Calculated properties

The reaction O-Sb(OEt)2* + Te(SiMe3)2 → O-Sb(OEt)(Te(SiMe3))* + SiMe3(OEt) (ligand swap with a co-reactant; following O-H* + Sb(OEt)3 → O-Sb(OEt)2* + EtOH; the grafted Sb is bonded to one O of the surface) on alpha-cristobalite SiO2 (101) surface, single silanol coverage 4.9 /nm² (1.63 nm² cell) was studied in r2SCAN+rVV10 (remark: not checked against measurements; includes a rearrangement after desorption), where its overall kinetic barrier for reaction and desorption (largest cumulative climb between any state and a later one) equals 0.87 eV.

Within HSE06-D3(BJ)//r2SCAN+rVV10, the etch step *Al + *OH + HF(g) → *Al-F + H2O(g) (HF turning OH into H2O; once the site has reacted with 1 HF) on clean (1-102) face of α-phase Al2O3 (1.22 nm² cell) (remark: not checked against measurements; a better way to the gas may need less; a lower path may exist) is found to have an overall barrier height (greatest energy of any state above any preceding one, desorption steps included) of 3.28 eV.

Within RPBE on rescaled rev-vdW-DF2 geometries, diffusion of subsurface S toward the stepped Rh(211) surface (1.4 S atoms/nm², from its most stable site up to 2.15 Å deep to that on the surface) (remark: not checked against measurements; a host atom moved far off its site; the saddle leads to a state with a displaced host atom) is found to have an overall activation energy (no ZPE) of 0.21 eV.

The reaction P(SiH3)3(g) + Cl* → P(SiH3)2* + SiH3Cl(g) (exchange with a surface group; the two bonds swap partners) at a surface Ge atom on Cl-covered Ge(001)-2×1 (2.56 nm² cell) was studied in rev-vdW-DF2//r2SCAN+rVV10 (remark: not checked against measurements; includes a rearrangement after desorption), where its overall kinetic barrier for reaction and desorption (largest cumulative climb between any state and a later one) equals 0.67 eV.

Within RPBE//r2SCAN+rVV10, the etch step *Zr + *OH + HF(g) + NH3(g) → *Zr-F + H2O(g) + NH3(g) (HF turning OH into H2O, with NH3 as the proton's relay) on monoclinic-phase ZrO2(-111) after hydroxylation, with 2.3 nm⁻² terminal OH, 2.3 nm⁻² bridging OH and 2.3 nm⁻² H2O (1.33 nm² cell) (remark: not checked against measurements; a better way to the gas may need less; a higher saddle may lie on the way; the saddle covers only a later part of the step) is found to have an overall barrier height (greatest energy of any state above any preceding one, desorption steps included) of 0.76 eV.

The ligand transfer F* + Htfac → tfac* + HF (tfac = trifluoroacetylacetonate), which hands tfac to a top Li atom (originally bonded to 5 F) on (100)-oriented LiF surface (1.18 nm² cell) was studied in r2SCAN+rVV10 (remark: this method missed its lab check on barriers; a higher saddle may lie on the way; a lower path may exist; includes a rearrangement after desorption; the barrier may be largely the molecule's release from another site; the saddle may be that of another motion), where its overall barrier height with desorption, max(E_j − E_i) for state j after state i equals 1.96 eV.